Simulation summary

amorphous InGaZnO4 of low density (5.53 g/cm³), Ga atom (bonded to 4 O; 3.44 Å from the defect) at an O vacancy holding two H (charge 0; as two H on metals; the missing O was bonded to 2 In and 2 Zn; nearest metals In at 2.0 Å, Zn at 2.2 Å, In at 2.3 Å, Zn at 2.5 Å and Zn at 3.5 Å) by LAK on r2SCAN geometries (remark: such values missed their lab check; a learned potential made the glass; the sign means little, as η is near 1) -> gallium-71 quadrupolar coupling C_Q 17.6 MHz